Calculated properties

harmonic transition-state theory on rev-vdW-DF2 run on surface reaction HCOOH(ads) → HCOO(ads) + H(ads) on Cp-covered Mo(321) (2.4 Cp nm⁻²), 1.67 nm² surface supercell (remark: this method missed its lab check on clean surfaces' barriers; the layer has a lower arrangement that the search missed) finished: log10(kf/s⁻¹) at 200 °C = 11.7, log10(kf/s⁻¹) at 300 °C = 12.0, log10(kf/s⁻¹) at 400 °C = 12.2, lg(k_rev/s⁻¹) at 300 °C, site-normalised, unit coverages = -0.1
r2SCAN+rVV10//rev-vdW-DF2 run on reaction Zr(CH3O)(MeCp)2(CH3)* → Zr(MeCp)2(CH3)* + CH3O* on Al-terminated D023-ZrAl3(110) (remark: the same calculation in rev-vdW-DF2 missed its lab check; the barrier may be too low, as DFT didn't follow the whole path) finished: activation barrier relative to the adsorbed reactant = 0.81 eV, transition-state energy relative to the gas-phase reactant = -0.61 eV
r²SCAN run on OsAl (Pm-3m), zinc diffusing by the vacancy mechanism, on the Os sublattice, in a pair with one Os vacancy finished: Bader charge of Zn in the lowest-energy configuration = -0.35 e, magnetic moment of Zn in the lowest-energy state = 0 μB, relaxation volume in the lowest-energy state = 0.6 Å3, d_min(Zn-Al) in the lowest-energy configuration = 2.63 angstrom, d_min(Zn-Os) in the lowest-energy configuration = 2.90 angstrom
LAK on r2SCAN geometries run on In-Zn-O in the amorphous phase (In:Zn at. ratio 5:1), O atom (bonded to 3 In and 1 Zn; 2.29 Å from the defect) at an O vacancy holding one H (charge -1; as H on metal; the missing O was bonded to 4 In; nearest metals In at 1.7 Å, In at 2.4 Å, In at 2.4 Å, In at 2.8 Å and Zn at 3.4 Å) (remark: such values missed their lab check; a learned potential made the glass; metals trap two of the electrons, and in HSE06 such forms are almost never as stable as charge +1) finished: NQCC C_Q for ¹⁷O = 3.03 MHz
r²SCAN run on Hf2Si (I4/mcm), C on Si's site near Si on Hf's site (remark: not checked against measurements) finished: relative formation energy of C (most stable site = 0) under extreme Hf-rich conditions, at which a native defect forms at no energy cost = 6.22 eV, relative formation energy of C (most stable site = 0) under extreme Si-rich conditions, at which a native defect forms at no energy cost = 2.04 eV, relative formation energy of C (most stable site = 0) at chemical potentials midway between the two limits = 3.15 eV
r²SCAN run on interfacial Co in coherently matched Rh(111)/Ru(0001), 1 solute per 0.75 nm², 1:1 surface unit cell match, twist angle 0°, Ru strain -0.6% and -0.6% (remark: not checked against measurements; an idealized interface, with no sites tried inside the Ru; the host has moments that may be an artifact; the conductor would break within itself first) finished: solute free-surface segregation energy, Rh fracture surface vs bulk Rh substitutional site (negative if favourable) = -0.27 eV
a mean-field microkinetic model on RPBE//rev-vdW-DF2 (worse than guessing on published processes) run on thermal ALD recipe for RuAl that alternates RuH2(PF3)4 (first) and AlH3(N(CH3)3) (second) on (110)-oriented, Al/Ru-terminated RuAl, doses: 10 Pa for 2 s then 100 Pa for 10 s, with 5 s purges (remark: this model missed its lab check; growth from the precursor alone may be false; the cycles deposit an excess of the co-reactant's metal; the co-reactant alone keeps depositing its own metal) finished: net growth per cycle of aluminum at a deposition temperature of 100 °C = 1500 atoms/nm², net growth per cycle of ruthenium at a deposition temperature of 100 °C = 0.00 atoms/nm²
r²SCAN run on ordered In0.125Al0.875N (Cm), manganese at an interstitial site (Mn_i), atomically ordered alloy finished: Bader charge of the Mn atom in charge state +4 = 1.52 e, Bader charge of the Mn atom in charge state +2 = 1.13 e, Bader charge of the Mn atom in charge state 0 = -0.06 e
DD-PBE0 on HSE06 geometries run on diamond cubic Si (Fd-3m), beryllium at an interstitial site (Be_i), charge +1, spin 1/2, about D3d symmetry, nucleus: Si with 4 Si at 2.35 to 2.37 Å, 4.47 Å from the atom with the most spin, mean of 6 alike finished: N↑ − N↓ in the atom's Voronoi cell = 0.006 electrons
rev-vdW-DF2 run on clean Ir(111), band of the twist of CH2 bonded to two C (mixed with the bend of CH bonded to two C and Ru; wag of CH2 bonded to C and Ir; the lower in wavenumber of 2 such; one mode per cell) at the reacting site after the step Ru(EtCp)2 → C14H17Ru* + H* (Ru(EtCp)2 dissociates at a C-H bond of an ethyl's CH3), 1.0 nm² supercell (remark: such values missed their lab check in r2SCAN+rVV10; the product may have lower forms) finished: harmonic vibrational wavenumber ν̃ = 1056 cm^-1
PBEsol on r2SCAN geometries run on m-HfO2(-111) bearing 2.3 nm⁻² terminal and 2.3 nm⁻² bridging OH, then with F substituted for OH at 3.1 nm⁻², recoil ejection of F from the surface, F atom 1.11 Å below the topmost atom, with 2 F-Hf bonds to the surface, recoil along the outward surface normal, 1.31 nm² cell, 0 K (remark: not checked against measurements) finished: unrelaxed removal energy of neutral F (all atoms fixed) = 7.65 eV
r²SCAN run on diamond-cubic Ge, boron-silicon pair (B_Ge–Si_Ge), at the measured lattice, charge -1, C3v symmetry, local vibrational mode: the highest of 4, mainly a stretch of Si-B finished: KE(defect B)/KE(mode) = 0.82, KE(defect Si)/KE(mode) = 0.16, angle between ⟨111⟩ and the displacement of the defect B atom = 0 degrees